Computed values

Compound & Space group & System & Functional & Remark & Result \\
\hline
HfSSe & P3m1 & - & PBE+D3(BJ) & - & unit cell dimension a 3.660 Å; lattice constant c 29.55 Å \\
Hf3CN2 & P-3m1 & - & DFT-PBE & without LO-TO splitting & highest phonon wavenumber at q = 0 (without LO–TO splitting) 598 cm^-1 \\
CoNi$_2$Al$_2$ & Imm2 & (010)-oriented surface, 3.5 Å thick film & SevenNet-0 (machine-learned potential) & - & surface energy σ 2.04 J/m² \\
NiTi & P21/m & Ag substituting for Ni, under -1.5% of biaxial strain in the (010) plane, 25% Ag & DFT-PBE & - & unit cell dimension a 2.883 Å; cell length b 4.319 Å; lattice constant c 4.849 Å; average nearest-neighbor distance at the 11-coordinate dopant site 2.703 Å; relative variation of the volume per atom 5.721 % \\
CdBiS2Br & C2/m & - & DFT (r2SCAN) & doubtful: it includes the strain energy of another functional's geometry & ΔE$_f$ -0.75 eV atom⁻¹ \\
boron thiophosphate & I222 & neutral antisite P on the S sublattice, biaxially strained by +2.4% in the (001) plane, cell of 36 atoms & rev-vdW-DF2 & - & average outward displacement of the defect's nearest neighbors -0.009 Å; largest host-atom relaxation distance 0.077 Å \\
wurtzite magnesium telluride & P6$_3$mc & (10-10)-oriented surface, 4.0 Å thick film & DFT (r2SCAN) & - & CBM depth below vacuum 2.56 eV \\
B$_2$Al$_3$P$_4$As & R3m & neutral P vacancy defect (site 3 of 4), 40-atom simulation cell & DFT-PBEsol & doubtful: the moment doesn't fit the electron count, so bands are partly filled on this k-mesh & calculated energy separation between the highest filled and lowest empty states 0.000 eV \\
tantalum disulphide & - & neutral antisite S on the Ta sublattice in a sheet, 36-atom simulation cell & DFT (r2SCAN) & - & work function φ 5.22 eV \\
Na2TaNbO6 & P4/mmm & - & AM05 & - & calculated band gap 1.90 eV \\
InAl$_3$C$_3$ & P-6m2 & - & DFT (r2SCAN) & - & N(E) within ~0.4 eV of E$_F$ 0.205 states/eV per atom \\
ordered In$_{0.5}$Ga$_{0.5}$Se & - & neutral antisite In on the Ga sublattice in a sheet, 48-atom simulation cell & DFT (LDA) & doubtful & CBM depth below vacuum 3.81 eV \\